Task: estimate the r²SCAN+rVV10 result for Cs3Np3ZrSe8 (space group R-3m).
Answer: site-resolved magnetic moment (Np) 3.71 Bohr magnetons and site-resolved magnetic moment (Zr) 0.08 Bohr magnetons

Q: What does r2SCAN meta-GGA give for Hf2Fe3Ga4 (space group Fmmm)?
A: The site-resolved magnetic moment (Hf) is -0.35 Bohr magnetons and the site-resolved magnetic moment (Ga) is -0.04 Bohr magnetons.

Task: estimate the r²SCAN+U+rVV10 result for CoRe2O8·4H2O (space group P-1).
Answer: site-resolved magnetic moment (Co) 2.63 Bohr magnetons

Task: estimate the r2SCAN meta-GGA result for Pt2NiIn (space group I4/mmm).
Answer: site-resolved magnetic moment (Pt) 0.10 Bohr magnetons and site-resolved magnetic moment (Ni) 0.84 Bohr magnetons

Q: What does r2SCAN meta-GGA give for Na2ZnF5 (space group Immm)?
A: The site-resolved magnetic moment (Zn) is 0.29 Bohr magnetons.

Q: What does r2SCAN meta-GGA give for double perovskite Sr2GdIrO6?
A: The site-resolved magnetic moment (Gd) is 6.81 Bohr magnetons and the site-resolved magnetic moment (Ir) is -0.85 Bohr magnetons.

Q: What does r2SCAN meta-GGA give for V7Co (space group I4/mmm)?
A: The site-resolved magnetic moment (Co) is 1.04 Bohr magnetons.

Q: What does r2SCAN meta-GGA give for Ba2GdO4 (space group I4/mmm)?
A: The site-resolved magnetic moment (Gd) is 6.64 Bohr magnetons.